Formula  Space group  Method  Result
Bi2SbSe4  C2/m  r²SCAN+rVV10  shortest Sb–Se distance 2.84 Å; shortest Bi–Se distance 2.86 Å
K$_2$U$_2$PuSe$_6$  #12  r²SCAN+rVV10  shortest U–Se distance 2.88 Å; shortest Pu–Se distance 2.93 Å; shortest K–Se distance 3.31 Å
Fr$_3$ZnF$_6$  #225  r²SCAN  shortest Zn–F distance 1.95 Å; shortest Fr–F distance 2.81 Å
CsHgPu$_2$Cl$_8$  #10  r²SCAN+rVV10  shortest Pu–Cl distance 2.57 Å; shortest Hg–Cl distance 3.42 Å; shortest Cs–Cl distance 3.44 Å
AlCrSe$_3$  #36  r²SCAN+rVV10  shortest Al–Se distance 2.35 Å; shortest Cr–Se distance 2.53 Å
C$_{14}$H$_{18}$ClN$_3$O$_4$  #2  r²SCAN+rVV10  shortest H–Cl distance 1.99 Å
CuSn$_2$  #62  r²SCAN  Cu–Cu nearest-neighbor distance 2.57 Å; shortest Cu–Sn distance 2.75 Å
La$_2$Rh$_3$ZnAs$_4$  #115  r²SCAN  shortest Rh–As distance 2.46 Å; shortest Zn–As distance 2.58 Å; shortest La–As distance 3.26 Å
Lu$_2$Ni$_{17}$  #194  r²SCAN  Ni–Ni nearest-neighbor distance 2.32 Å; shortest Lu–Ni distance 2.78 Å
U3Np2P2  C2/m  r²SCAN  Np–Np nearest-neighbor distance 2.42 Å; shortest U–Np distance 2.53 Å; shortest U–P distance 2.77 Å
Pt$_2$Ag$_2$Au$_3$  #12  r²SCAN  Ag–Ag nearest-neighbor distance 2.81 Å; shortest Pt–Au distance 2.81 Å
TaNb$_6$Al  #65  r²SCAN  shortest Ta–Nb distance 2.80 Å; Nb–Nb nearest-neighbor distance 2.84 Å; shortest Nb–Al distance 2.85 Å
Hf$_2$PtAu$_6$  #12  r²SCAN  shortest Hf–Pt distance 2.78 Å; Au–Au nearest-neighbor distance 2.79 Å; shortest Hf–Au distance 2.85 Å
Sc$_2$TiPd$_5$  #55  r²SCAN  shortest Ti–Pd distance 2.60 Å; shortest Sc–Pd distance 2.75 Å
NaLi$_3$Pb$_2$O$_6$  #12  r²SCAN  shortest Li–O distance 2.14 Å; shortest Pb–O distance 2.17 Å; shortest Na–O distance 2.35 Å
PrC6N9  Cmcm, No. 63  r²SCAN  shortest C–N distance 1.16 Å; shortest Pr–N distance 2.54 Å